Ca2CoCuO4 [Cmmm]; SCAN+rVV10 (remark: doubtful: it includes the strain energy of another functional's geometry); excess enthalpy over a mechanical mixture of Cmmm CaCuO2 and Cmmm CaCoO2 12.35 meV/atom